Computed values

1. cubic NbGe in No. 198, dilute Ga impurity: DFT-r2SCAN heat of solution of Ga 0.39 eV, heat of solution of Ga at saturation 0.57 eV, change of volume by one atom of Ga 0.4 Å³, excess of the heat at saturation over that from the element 0.18 eV
2. Ta3W in Immm, dilute Ga solute: DFT-r2SCAN heat of solution of Ga -0.19 eV, heat of solution of Ga at saturation 0.72 eV, change of volume by one atom of Ga -0.4 Å³